DFT results

At the r²SCAN+rVV10 with HSE06 band edges level, interstitial S (S<sub>i</sub>) in 4H-tin disulfide (remark: further charges may be stable) shows an emission linewidth at 300 K for electron capture by the +1 charge state of 0.38 eV.

According to r²SCAN with HSE06 band edges, a Dy substitutional on Li (Dy<sub>Li</sub>) in Li<sub>8</sub>Ta<sub>2</sub>O<sub>9</sub> in P-1 (Wyckoff 2i, at 0.29 0.63 0.05 in direct coordinates) (remark: further charges may be stable) has an emission linewidth at 300 K for hole capture by the +1 charge state of 0.72 eV.

At the r²SCAN with HSE06 band edges level, an O vacancy (V<sub>O</sub>) in SrZr<sub>6</sub>O<sub>2</sub>F<sub>22</sub> in P6<sub>3</sub>mc (Wyckoff position 2b at (1/3, 2/3, 0.35)) (remark: further charges may be stable; The perfect crystal gains by a distortion that a defect or a carrier set off in another calculation, so it is probably unstable at 0 K, and these numbers are for the undistorted form) shows an emission linewidth at 300 K for hole capture by the 0 charge state of 0.77 eV.

At the r²SCAN with HSE06 band edges level, a Cr substitutional on Li (Cr<sub>Li</sub>) in lithium orthothioborate (Li<sub>3</sub>BS<sub>3</sub>) in Pnma (8d site (0.17, 0.51, 0.6)) (remark: further charges may be stable) shows an emission linewidth at 300 K for hole capture by the 0 charge state of 0.48 eV.

According to r²SCAN+rVV10 with HSE06 band edges, interstitial Sc (Sc<sub>i</sub>) in ScSbTe<sub>3</sub> in Pnma has an emission linewidth at 300 K for hole capture by the +2 charge state of 0.25 eV.

At the r²SCAN with HSE06 band edges level, a Se vacancy (V<sub>Se</sub>) in Mg<sub>2</sub>OSe in Pmmn shows an emission linewidth at 300 K for electron capture by the +2 charge state of 0.48 eV.

At the r²SCAN+rVV10 with HSE06 band edges level, a Mg substitutional on Li (Mg<sub>Li</sub>) in lithium hexachloroniobate (LiNbCl<sub>6</sub>) in R-3 (remark: further charges may be stable; The perfect crystal gains by a distortion that a defect or a carrier set off in another calculation, so it is probably unstable at 0 K, and these numbers are for the undistorted form) shows an emission linewidth at 300 K for hole capture by the 0 charge state of 0.41 eV.

At the r²SCAN with HSE06 band edges level, B on Al's site in Cu2AlBSe4 in I-4 shows an emission linewidth at 300 K for hole capture by the -2 charge state of 0.27 eV.

According to r²SCAN with HSE06 band edges, a vanadium substitutional on Ca in dicalcium hexaborate (Ca<sub>2</sub>B<sub>6</sub>O<sub>11</sub>) in P2<sub>1</sub>/c (4e site (0.42, 0.16, 0.64)) has an emission linewidth at 300 K for electron capture by the +1 charge state of 0.81 eV.

According to r²SCAN with HSE06 band edges, a S vacancy (V<sub>S</sub>) in wurtz-stannite Cu<sub>2</sub>MgSiS<sub>4</sub> (Wyckoff site 2a, x = 0, y = 0.36, z = 0.89) (remark: further charges may be stable) has an emission linewidth at 300 K for electron capture by the +2 charge state of 0.36 eV.

According to r²SCAN with HSE06 band edges, interstitial H in Cu3PSe2S2 in Pmn21 has an emission linewidth at 300 K for hole capture by the 0 charge state of 0.31 eV.

At the r²SCAN with HSE06 band edges level, Sn on Bi's site in Aurivillius-phase SrBi2Ta2O9 in Cmc21 shows an emission linewidth at 300 K for hole capture by the -1 charge state of 0.64 eV.

At the r²SCAN+rVV10 with HSE06 band edges level, an O substitutional on Sb (O<sub>Sb</sub>) in cubic cesium potassium antimonide shows an emission linewidth at 300 K for hole capture by the 0 charge state of 0.33 eV.

According to r²SCAN with HSE06 band edges, a Cr substitutional on vanadium (Cr<sub>V</sub>) in tetragonal scheelite BVO in I4<sub>1</sub>/a has an emission linewidth at 300 K for hole capture by the 0 charge state of 0.59 eV.

At the r²SCAN+rVV10 with HSE06 band edges level, interstitial Cl in Rb2CdCl4 in I4/mmm shows an emission linewidth at 300 K for electron capture by the 0 charge state of 0.76 eV.

At the r²SCAN with HSE06 band edges level, a F vacancy (V<sub>F</sub>) in orthorhombic potassium calcium fluoride in Pnma (Wyckoff 4c, x = 0.47, y = 0.25, z = 0.58) shows an emission linewidth at 300 K for hole capture by the 0 charge state of 0.75 eV.